| compound | space group | system | theory | remark | result |
|---|---|---|---|---|---|
| first transition state in the aqueous cleavage of the B-O bond of B(OH)2-OSi(OH)3 (a cluster model of borosilicate glass) by HF | - | 2 further explicit waters, etchant at 1 mol/L, associative path; at this point: B-F forms and H transfer | ωB97M-V/SMD//B3LYP-D4 | - | Wiberg bond index of the B–O bond to the leaving group 0.87; IAO net charge q(B) of the central atom 0.94 e; intrinsic atomic orbital (IAO) charge of the departing oxygen -0.88 e; Wiberg bond index (WBI) for the incipient B–F bond 0.30 |
| InSb (F-43m) at a substitutional Te doping level of 2.3×10²⁰ cm⁻³ (Sb-site dopant fraction x = 1.56%) | - | ordered neutral dopants, r2SCAN+rVV10 lattice parameters of the pristine host, spin-orbit coupling neglected | LAK on r²SCAN geometries | not checked against measurements | doping-induced valence band edge shift (aligned at the host cores) -0.027 eV; spectral weight retained by the valence band edge 99 %; Te contribution to the valence band maximum 0.6 %; doping-induced conduction band edge shift (aligned at the host cores) -0.039 eV; Bloch character retained by the conduction band edge 99 %; Te contribution to the conduction band minimum 0.8 % |
| amorphous In-Zn oxide (In:Zn = 1:5) | - | H atom (of a hydroxyl; nearest O at 1.011 and 1.69 Å; its O has Zn at 2.03 Å (which has 4 O), Zn at 2.13 Å (5 O), In at 2.19 Å (5 O)) at interstitial H (charge -1; as a hydroxyl; nearest metals Zn at 2.5 Å, Zn at 2.6 Å, Zn at 2.6 Å, Zn at 2.7 Å and In at 2.7 Å) | r²SCAN | such values missed their lab check, which had only other elements; a learned potential made the glass; it may ionize in a larger cell; metals trap two of the electrons, and in HSE06 such forms are almost never as stable as charge +1; includes a lasting rearrangement of the glass | nuclear quadrupole coupling constant C_Q of ²H 0.171 MHz; EFG tensor asymmetry 0.03 |
| reaction AlH2(Cp)* → AlH2* + (Cp)* on Al-terminated D023-ZrAl3(110) | - | - | r²SCAN+rVV10//rev-vdW-DF2 | the same calculation in rev-vdW-DF2 missed its lab check | E_TS − E_IS, with the adsorbed reactant as initial state 0.63 eV; transition-state energy relative to the gas-phase reactant -2.04 eV |
| amorphous HfO2 with 6.7 OH per nm² | - | I atom (in I3Si; bonded to Si; one of 3 alike) of reacted SiI4 (split into I3Si (on O) and I (on Hf)), coverage 0.84 per nm² | r²SCAN ΔSCF on r²SCAN+rVV10 geometries | its lab check passed, but had no case like this; one small patch, and a learned potential made the glass; other products may be lower | I 3d5/2 binding energy (referenced to the vacuum level of the adsorbate-free surface, calibrated to one measured line) 624.78 eV |
| AlClF_ads → AlCl_ads + F_ads on aluminum-terminated Ni2Al3(10-11) | - | - | r²SCAN+rVV10//rev-vdW-DF2 | this method puts whole depositions too far uphill | reaction energy at infinite separation of the adsorbed species -0.33 eV |
| vapor-phase conversion of NiCl2 into Ni(C2H5)Cl2I via CH3CH2I oxidative addition | - | - | PBE0-D3(BJ)//ωB97X-D3(BJ) | the same calculation in ωB97M-V missed its lab check on activation energies; backside and radical paths weren't searched | 298 K activation enthalpy for the triplet channel measured from the separated-reactant asymptote 84.5 kJ mol⁻¹ |
| amorphous In-Ga-Zn oxide (In:Ga:Zn = 3:1:2) | - | In atom (neighbours O at 2.13, 2.14 and 2.32 Å; H at 2.38 Å; nearest metal Zn at 2.97 Å; 2.38 Å from the defect) with the most spin in its sphere at an O vacancy holding one H (charge 0; as H on metal; the missing O was bonded to 2 In and 1 Ga; nearest metals Ga at 1.8 Å, In at 2.4 Å, In at 2.5 Å, Ga at 3.1 Å and Zn at 3.2 Å) | HSE06 on r²SCAN geometries | not checked against measurements; a learned potential made the glass; it may ionize in a larger cell; this method's Ga and In couplings were 30 to 70% too small in two measured radicals; the isotropic part lacks core polarization; this form is never the stable one in HSE06 | isotropic hyperfine constant A_iso of ¹¹⁵In 7286 MHz; principal value of A(¹¹⁵In) with the smallest magnitude 7213 MHz; principal ¹¹⁵In hyperfine coupling constant of intermediate magnitude 7214 MHz; principal hyperfine parameter A_ii of ¹¹⁵In (largest in magnitude) 7431 MHz |
| tetragonal (P42/nmc) ZrO2 with Be on 3.12% of the cation sites and compensating vacancies on 1.56% of the O sites | - | clamped to the polar phase's (001) plane at -2% biaxial strain, in its own lowest orientation, one quasi-random Zr31BeO63 cell | HSE06 on r²SCAN+rVV10 geometries | not checked against measurements | shift of the highest occupied level from its position in the polar Pca2_1 film, using anion alignment -0.08 eV; ΔE_C relative to the polar Pca21 film (aligned at the anions) 0.37 eV |
| amorphous In-Ga-Zn oxide (In:Ga:Zn = 2:3:1) | - | In atom (with a share of the trapped electrons; neighbours O at 2.08, 2.16, 2.16 and 2.51 Å; nearest metal Ga at 2.71 Å; 1.9 Å from the defect) at an O vacancy (charge 0; the missing O was bonded to 2 In and 2 Ga; nearest metals In at 1.9 Å, Ga at 1.9 Å, Ga at 2.4 Å, In at 2.4 Å and In at 3.6 Å) | HSE06 ΔSCF on r²SCAN geometries | not checked against measurements; a learned potential made the glass | core-electron binding energy shift ΔCEBE of In 3d from the In mean in the defect-free film -0.71 eV |
| ferroelectric Pca2_1 Hf0.5Zr0.5O2(001) film sandwiched between Ti-terminated TiN(111) electrodes under short-circuit conditions | - | 8 cation planes thick, ordered alloy, rock-salt TiN strained to fit the film, abrupt single-domain model, polarization counted from cubic fluorite, with Ta in place of the metal of the electrode's first plane at its top interface, at the top electrode | TASK on r²SCAN+rVV10 geometries | the same calculation in r2SCAN+rVV10 missed its lab check; includes any change in the interface's bonding | electron barrier with polarization pointing away from the electrode minus that with it pointing toward the electrode -0.41 eV |
| 4H-SiC | P63mc | S on C's site, 4H polytype, charge +2, C3v symmetry, atom: the defect's S, with 4 Si as neighbours | RPBE at r²SCAN's lattice | - | highest single-atom vibrational wavenumber with all other atoms frozen 406 cm-1 |
| organosilica glass (SiCOH) with Si:CH3 = 3:1 (model composition Si30C10O55H30) | - | reaction Si-O + CH3OH → Si-OCH3 + H-O of one molecule with one Si-O bond, at the bond with the lowest-energy activated complex found | PBE0-D3(BJ) on r²SCAN+rVV10 geometries | barely checked against measurements; the glass is a bond-switching model; probably about 0.2 eV too low, to judge by coupled cluster on molecules | energy barrier relative to the most stable pre-reaction complex at the bond 0.91 eV |
| reaction [Zn(C6H5N3)(H2O)5]²⁺ + C6H5N3 ⇌ [Zn(C6H5N3)2(H2O)4]²⁺ + H2O in aqueous solution | - | ligand, in any protonation state: benzotriazole | r²SCAN-D4/SMD//B3LYP-D4 with 12 explicit outer waters | the same calculation in ωB97M-V/SMD missed its lab check; the method's mean absolute error on like measurements is 2.9 log units; a structure keeps a stray imaginary mode | log10 of the stability constant at 25 °C 3.2 |
| Rh(C2H4)2(acac) surface species on the (100) facet of Rh | - | acac: acetylacetonate | rev-vdW-DF2 | this method missed its lab check | adsorption energy, with more negative values meaning stronger binding -3.04 eV; formation energy (reference phases: Rh(s), CH4(g), H2O(g), H2(g)) 7.04 eV |
| elementary step CH3CH(CH3)NC(CH3)N* → CH3C(CH3)NC(CH3)N* + H* over Al/Ni-terminated NiAl(110) with 12.8 Al adatoms per nm² | - | surface cell area 0.94 nm² | optB88-vdW//rev-vdW-DF2 | the same calculation in rev-vdW-DF2 missed its lab check on clean surfaces' barriers; the surface itself rearranges | E_TS − E_IS, with the adsorbed reactant as initial state 1.54 eV; E_a of the reverse step, with the products adsorbed apart as the reference 0.48 eV; change in transition-state energy from the clean surface, with both energies relative to the gas -0.47 eV |